Cd6SeTe5 [P3m1]
functional: HSE
computed E_gap: 1.3 eV